Formula	Space group	System	Theory	Remark	Result
diamond cubic silicon	#227	N_i-C_i, ground-state structure at each charge state q	hybrid DFT (HSE06)	-	change in defect formation energy at -1.5% volumetric strain under hydrostatic deformation, charge state -1, Fermi level at the VBM 144 meV; change in defect formation energy at +1.5% volumetric strain under hydrostatic deformation, charge state -1, Fermi level at the VBM -140 meV; E_f(ε) − E_f(0) for charge state q = -1 with EF at the VBM, biaxial strain ε = -2% in the (001) plane, most favorable orientation -279 meV; E_f(ε) − E_f(0) for charge state q = -1 with EF at the VBM, biaxial strain ε = +2% in the (001) plane, most favorable orientation -617 meV; change in defect formation energy at -1% strain under uniaxial stress along [110] for charge state -1, most favorable orientation, Fermi level at the VBM -127 meV; change in defect formation energy at +1% strain under uniaxial stress along [110] for charge state -1, most favorable orientation, Fermi level at the VBM -216 meV
monoclinic HfO2	P21/c	Mg on Hf's site next to interstitial Cu, in its lowest form at each charge	hybrid DFT (HSE06)	the supercell may bias an open shell's anisotropy; not checked against measurements	formation energy change ΔE_form of the defect in charge state 0 for a -1.5% hydrostatic change in cell volume 86 meV; formation energy change ΔE_form of the defect in charge state 0 for a +1.5% hydrostatic change in cell volume -82 meV; change in defect formation energy at -2% biaxial strain in the (001) plane for charge state 0 159 meV; change in defect formation energy at +2% biaxial strain in the (001) plane for charge state 0 -172 meV; change in defect formation energy at -1% strain under uniaxial stress along [100], charge state 0 61 meV; change in defect formation energy at +1% strain under uniaxial stress along [100], charge state 0 -61 meV
wurtzite aluminum nitride	#186	Fe_Al, ground-state structure at each charge state q	hybrid DFT (HSE06)	not checked against measurements	change in defect formation energy at -1.5% volumetric strain under hydrostatic deformation, charge state -1, Fermi level at the VBM 101 meV; change in defect formation energy at +1.5% volumetric strain under hydrostatic deformation, charge state -1, Fermi level at the VBM -101 meV; E_form(ε_biax = -2%) − E_form(ε_biax = 0), (001) plane, q = -1, EF = EV 374 meV; E_form(ε_biax = +2%) − E_form(ε_biax = 0), (001) plane, q = -1, EF = EV -415 meV; strain-induced shift in formation energy for charge state q = -1 with EF at the valence band maximum, uniaxial stress along [100], ε = -1% 65 meV; strain-induced shift in formation energy for charge state q = -1 with EF at the valence band maximum, uniaxial stress along [100], ε = +1% -68 meV
β-silicon carbide	-	H_i-O_C, ground-state structure at each charge state q	hybrid DFT (HSE06)	not checked against measurements	change in defect formation energy at -1.5% volumetric strain under hydrostatic deformation, charge state +1, Fermi level at the VBM 75 meV; change in defect formation energy at +1.5% volumetric strain under hydrostatic deformation, charge state +1, Fermi level at the VBM -81 meV; E_f(ε) − E_f(0) for charge state q = +1 with EF at the VBM, biaxial strain ε = -2% in the (001) plane, most favorable orientation -50 meV; E_f(ε) − E_f(0) for charge state q = +1 with EF at the VBM, biaxial strain ε = +2% in the (001) plane, most favorable orientation -136 meV; change in defect formation energy at -1% strain under uniaxial stress along [110] for charge state +1, most favorable orientation, Fermi level at the VBM 35 meV; change in defect formation energy at +1% strain under uniaxial stress along [110] for charge state +1, most favorable orientation, Fermi level at the VBM -59 meV